Calculations on YNiF5(100) surface (C2/c, No. 15) (8.1 Å slab) with r²SCAN+rVV10 (remark: not the ground state) yield an electron affinity χ of 4.93 eV. With HSE12s, we obtain for a (110) film of Sn3AsTe2 (about 12 Å thick (on the ordered crystal's own axes), with Hf for the outermost Sn) an electron affinity χ of 3.73 eV. With r2SCAN, we obtain for InAlSe2(11-20) surface (R3m, No. 160) (3.7 Å slab) an electron affinity χ of 4.62 eV. Calculations on In2GaP2Sb(010) surface (Cm, No. 8) (4.2 Å slab) with optB88-vdW yield an electron affinity χ of 3.80 eV. Calculations on a 2D sheet of 4H-CdBr2 (1-layer) with r²SCAN+D3(BJ) yield an electron affinity χ of 3.60 eV. With HISS, we obtain for In2Ga2STe3(11-20) surface (R3m, No. 160) (6.2 Å slab) an electron affinity χ of 4.22 eV. Calculations on the (11-20) surface of HgBi2 (P-3m1) (9.0 Å film) with v2-sregTM yield an electron affinity χ of 3.66 eV. Calculations on S substituting for Te (3-fold site) in a sheet of Sb2Te3 (1 in 36) with LDA yield an electron affinity χ of 4.54 eV. With WC, we obtain for the (010) surface of GaAlAsSb (Pmm2) (10.5 Å film) an electron affinity χ of 4.15 eV. Calculations on a (010) slab of TlF (roughly 9 Å in thickness, outermost Tl sites occupied by K) with PBEsol yield an electron affinity χ of 1.25 eV. With HISS, we obtain for MgZn2P2(11-20) surface (P-3m1, No. 164) (3.9 Å slab) an electron affinity χ of 3.16 eV. With r2SCAN, we obtain for the (100) surface of NbAsO5 (P4/n) (13.2 Å film) an electron affinity χ of 5.41 eV. Calculations on Cs2BeO2(010) surface (C2/m, No. 12) (5.9 Å slab) with PBEsol yield an electron affinity χ of 1.03 eV. With r²SCAN+D3(BJ), we obtain for a 2D sheet of Bi2Sb2S3Te3 (P2/m, No. 10) (3L) an electron affinity χ of 4.84 eV. With r2SCAN, we obtain for Ca2Zr3O8(100) surface (C2/m, No. 12) (15.7 Å slab) an electron affinity χ of 0.42 eV. With r²SCAN+rVV10, we obtain for the (001) surface of ZrSnO4 (C2/c) (7.6 Å film) an electron affinity χ of 3.68 eV. With LDA, we obtain for the (010) surface of HgZnS2 (Pmn21) (8.0 Å film) an electron affinity χ of 4.68 eV. Calculations on the (11-20) surface of ZnSnSbBi (R3m) (9.1 Å film) with HSE06 (remark: doubtful: this k-mesh is coarse for a metal) yield an electron affinity χ of 4.28 eV. With HISS, we obtain for the (110) surface of Al2SiS (I-42d) (15.7 Å film) an electron affinity χ of 4.28 eV. Calculations on a sheet of Cu2HfSe3 (P21/m) (2 layers) with HISS+SOC yield an electron affinity χ of 4.21 eV. Calculations on Lu2Zr2O7(010) surface (C2/m, No. 12) (9.2 Å slab) with PBEsol yield an electron affinity χ of 2.62 eV. With rev-vdW-DF2, we obtain for a 2D sheet of Mg2SeI2 (R-3m, No. 166) (1-layer) an electron affinity χ of 3.71 eV. Calculations on the (11-20) surface of YAgS2 (P3m1) (6.0 Å film) with r²SCAN+D3(BJ)-ATM yield an electron affinity χ of 2.99 eV. With LDA, we obtain for CsPb2F5(100) surface (I4/mmm, No. 139) (11.8 Å slab) (remark: doubtful: the cell's symmetry or starting geometry may have kept it from a lower structure) an electron affinity χ of 1.80 eV.